Formula; Symmetry; Functional; Remark; Result
Mg₂Na₂SnTe₄; C2/m; DFT-PBEsol; doubtful; harmonic average of the effective mass of holes over crystal directions 0.368 m0
InGaAlN3; Cmc21; AM05; doubtful; harmonic average of the effective mass of holes over crystal directions 0.538 m0
KPSn; R3m; HLE17; -; harmonic average of the effective mass of holes over crystal directions 0.635 m0
AgAlO₃SZn₂; Cm; DFT-PBEsol; -; "harmonic average of the effective mass of holes over crystal directions 2.427 m0; VRH shear modulus G 28.18 GPa; E_VRH 78.02 GPa; highest Gamma-point phonon wavenumber of the calculated cell 709.3 1/cm; mixing energy relative to AgZn₂AlS₄ and AgZn₂AlO₄ in the I4̄2m structure 28.02 meV/atom; Poisson's ratio from the Hill-averaged bulk and shear moduli 0.384"
Al₆InN₈Sc; P3m1; r2SCAN+SOC; -; harmonic average of the effective mass of holes over crystal directions 0.860 m0
Ag3NbSe4; P-43m; TASK; -; harmonic average of the effective mass of holes over crystal directions 0.694 m0
Al₄GaInTe₆; Cm; r2SCAN+D3(BJ); -; "harmonic average of the effective mass of holes over crystal directions 0.495 m0; highest Gamma-point phonon wavenumber of the calculated cell 423.5 1/cm; mixing energy relative to GaAl₂Te₃ and InAl₂Te₃ in the C2/m structure 3.019 meV/atom"
AsBr₃Cl₃MgRb; P1; BEEF-vdW; doubtful; harmonic average of the effective mass of holes over crystal directions 5.260 m0
MgS₂Se₂Te₂Zn₅; C2; optB88-vdW; -; harmonic average of the effective mass of holes over crystal directions 0.274 m0
Al₃B₂Ga₂P₇; R3m; DFT-r2SCAN; -; harmonic average of the effective mass of holes over crystal directions 0.292 m0
BSiPN4; R3; DFT-r2SCAN; -; harmonic average of the effective mass of holes over crystal directions 1.162 m0
Br₆CdCsIn; P312; DFT-r2SCAN; doubtful; harmonic average of the effective mass of holes over crystal directions 2.326 m0